First-principles data

r2SCAN run on monoclinic ordered ZnS0.4Te0.6 (space group Cm), neutral hydrogen at an interstitial site, 30-atom supercell, referenced to the pure elements finished: energy of formation = 1.7 eV
PBE run on fcc Cu(001), 3.6 Å thin film (remark: doubtful: it includes the strain energy of another functional's geometry) finished: surface energy per unit area = 1.5 J m-2 [experiment: Cu (Fm-3m): mean surface energy = 1.67 J/m² (solid-vapour, used for boundary data at 1065 C)]
PBEsol run on rhombohedral CHfN3Zr3 (space group R3m), neutral hafnium on the zirconium site (site 3 of 3), 32-atom supercell, referenced to the pure elements finished: energy of formation = -0.1 eV
GFN1-xTB (tight binding) run on R8 Ge, aluminum on a lattice site (site 1 of 2), site fraction 1/32 finished: density of states within about 0.4 eV of the Fermi energy = 0.222 states/eV per atom
rVV10 run on 2H-SnS2 (space group P-3m1), sheet, 1 layer finished: E_vac − E_CBM = 5.5 eV [experiment: SnS2 (P-3m1): electron affinity = 4.16 eV (single crystal, 300 K, slight surface contamination, possible band bending, XPS and IPES)]
PBEsol run on Bi2Sb4Te9, isolated sheet finished: computed band gap E_g = 0.7 eV
rev-vdW-DF2 run on cubic ordered Hf0.75Ti0.25N (space group Pm-3m) finished: density of states within about 0.4 eV of the Fermi energy = 0.364 states/eV per atom
PBE run on orthorhombic Be3O4Zn(010) (space group Amm2), 6.8 Å thin film finished: average nearest-neighbor distance = 1.540 Å, film thickness (nucleus to nucleus) = 6.517 Å, shortest interatomic distance = 1.443 Å
PBEsol run on Zn4SSe2Te (space group P3m1), (11-20) surface, 10.2 Å film (remark: doubtful: it includes the strain energy of another functional's geometry) finished: surface energy per unit area = 0.3 J m-2
LDA run on Ge5Si2C (space group P3m1), (11-20) surface, 3.8 Å film finished: E_vac − E_CBM = 4.5 eV
PW91 run on β-Si3N4 (space group P63/m), Ge substituting for Si, 1 in 12 (remark: doubtful: it includes the strain energy of another functional's geometry) finished: substitution energy E_sub = 2.6 eV
LDA run on trigonal ordered Ga0.5Al0.5N(11-20) (space group P3m1), 6.2 Å thin film finished: computed band gap E_g = 2.3 eV